Calculated properties

Compound & Case & Method & Remark & Result \\
\hline
bare (100) face of TiN & C atom (in C2H5; bonded to 2 H and C, and to Ti of the surface) of the adsorbed product of the step AlEt3 → AlEt2* + Et*, coverage 0.86 per nm² & PBEsol ΔSCF on r2SCAN+rVV10 geometries & not checked against measurements; the product may have lower forms & core-level C 1s binding-energy shift (relative to C bonded to 3 H and C in gaseous AlEt3, after adding the adsorbate-free surface's work function) -4.13 eV \\
HfO2(-111) (monoclinic, hydroxylated, 2.3 terminal OH nm⁻² + 2.3 bridging OH nm⁻²) & C atom (in C2H6Al; bonded to 3 H and Al, and to Hf of the surface) of the adsorbed product of the step O-H* + AlMe3 → O-AlMe2* + CH4, coverage 0.76 per nm² & PBEsol ΔSCF on r2SCAN+rVV10 geometries & not checked against measurements; the product may have lower forms & C 1s binding energy shift relative to C bonded to 3 H and Al in gas-phase trimethylaluminum -0.83 eV \\
am-Al2O3 with a surface OH concentration of 7.2 per nm² & C atom (in a molecule with no bond to the surface; bonded to 2 H and 2 C) of intact adsorbed (2,4-dimethylpentadienyl)(ethylcyclopentadienyl)ruthenium, coverage 0.90 per nm² & r2SCAN ΔSCF on r2SCAN+rVV10 geometries & not checked against measurements; one small patch, and a learned potential made the glass; the surface is metastable, as it has a lower form & core-level C 1s binding-energy shift (relative to C bonded to 2 H and 2 C in gaseous Ru(EtCp)(dmpd)) -0.55 eV; initial-state part of the C 1s shift (relative to C bonded to 2 H and 2 C in gaseous Ru(EtCp)(dmpd)) 0.22 eV; final-state (screening) part of the C 1s shift (relative to C bonded to 2 H and 2 C in gaseous Ru(EtCp)(dmpd)) -0.77 eV \\
SiO2-covered 4H-SiC(1-100) & C atom (bonded to 3 Si at 1.79 to 1.80 Å; 1.7 Å from the defect's centre; 0.4 Å into the 4H-SiC from the interface) at interstitial H (charge -1; 1.2 Å into the amorphous SiO2 from the interface) in a stack & HSE06 ΔSCF & atoms' shifts narrowly missed their lab check; one small model of the interface; its carriers may lie in a trap of the stack's own; the H stays a proton, with its electrons on the stack's own atoms & EB(C 1s) − ⟨EB⟩(C 1s inside defect-free 4H-SiC) -2.10 eV \\
bare anatase TiO2(101) & C atom (bonded to 3 H and In; one of 3 alike) of intact adsorbed InMe3, coverage 0.86 per nm² & r2SCAN ΔSCF on r2SCAN+rVV10 geometries & not checked against measurements & C 1s core-level shift relative to C bonded to 3 H and In in gas-phase InMe3 -1.03 eV; initial-state contribution to the C 1s core-level binding-energy shift relative to C bonded to 3 H and In in gaseous InMe3 0.31 eV; ΔEFS, final-state part of the C 1s CLS referenced to C bound to 3 H and In in gaseous In(CH3)3 -1.34 eV \\
bare Si0.5Ge0.5(100) slab with surface dimers buckled in a p(2 × 2) pattern & C atom (bonded to 2 F and C, and to Ge of the surface) of intact adsorbed hexafluorobutadiene, coverage 0.82 per nm² & PBEsol ΔSCF on r2SCAN+rVV10 geometries & not checked against measurements; one random arrangement of the alloy & C 1s binding energy shift relative to C bonded to 2 F and C in gas-phase C4F6 -2.50 eV \\
4H-SiC & Al at the Si position paired with an interstitial H atom, 4H polytype, charge 0, on the Si site with 4 C at 1.88 to 1.89 Å, atom: C with 1 H at 1.10 Å and 3 Si at 1.88 to 1.89 Å, 1.1 Å from the defect & PBEsol ΔSCF on r2SCAN geometries & such values missed their lab check; it made C-H's shift too negative & C 1s BE shift referenced to the same crystallographic site in the pristine host 0.56 eV; C 1s BE shift referenced to the mean over C sites in the pristine host 0.59 eV \\
dried amorphous SiO2, with strained, exposed Si and 1.4 free OH per nm² & C atom (bonded to H and 2 C; C-C 1.37 to 1.44 Å) of intact adsorbed MgCp2, coverage 0.69 per nm² & HSE06 ΔSCF on r2SCAN+rVV10 geometries & not checked against measurements; one small patch, and a learned potential made the glass; the surface is metastable, as it has a lower form; partly dissociated, with a bond stretched by over 18%; at best metastable, as a reacted form is lower & ΔBE(C 1s) vs. C bonded to H, 2 C and Mg in MgCp2(g) 1.42 eV \\
clean (110) surface of molybdenum & C atom (bonded to H and 2 C, and to 2 Mo of the surface) of intact adsorbed Mo(C6H6)2, coverage 0.89 per nm² & RPBE ΔSCF on r2SCAN+rVV10 geometries & not checked against measurements; partly dissociated, with a bond stretched by over 18% & core-level C 1s binding-energy shift (relative to C bonded to H, 2 C and Mo in gaseous Mo(C6H6)2, after adding the adsorbate-free surface's work function) -0.89 eV \\
gaseous butanethiol (BuSH) & C atom (bonded to 2 H and 2 C; the lower in binding energy of 2 such), isolated molecule & all-electron r2SCAN ΔSCF on r2SCAN+rVV10 geometries & - & ΔEB(C 1s) relative to C bound to 4 H in CH4(g) -0.20 eV \\
amorphous InGaZnO4 with 6.9 OH per nm² & C atom (in C6H17HfN2O; bonded to 2 H, N and C; C-N 1.49 Å, C-C 1.52 Å) of the adsorbed product of the step O-Hf(NEtMe)3* + H2O → O-Hf(NEtMe)2(OH)* + HNEtMe (earlier: Hf(NEtMe)4 binds at O-H and loses NEtMe as HNEtMe), coverage 0.86 per nm² & r2SCAN ΔSCF on r2SCAN+rVV10 geometries & not checked against measurements; one small patch, and a learned potential made the glass; the surface is metastable, as it has a lower form; the product may have lower forms & C 1s chemical shift referenced to the carbon atom bonded to 2 H, N and C in the free tetrakis(ethylmethylamido)hafnium molecule -0.66 eV; initial-state effect on the C 1s BE shift, referenced to C with 2 H, N and C neighbours in gas-phase tetrakis(ethylmethylamido)hafnium 0.18 eV; final-state effect on the C 1s core-level binding-energy shift relative to C bonded to 2 H, N and C in gas-phase tetrakis(ethylmethylamido)hafnium (TEMAH) -0.84 eV \\
gaseous methanol (MeOH) & C atom (bonded to 3 H and O), isolated molecule & all-electron r2SCAN ΔSCF on r2SCAN+rVV10 geometries & - & ΔEB(C 1s) relative to C bound to 4 H in CH4(g) 1.63 eV \\